Task: estimate the DFT (r2SCAN) result for the (001) surface of ZnInAlO4 [Cmcm] (ending in half a plane of In over O).
Answer: displacement of surface indium atoms away from the middle of the slab -0.27 Å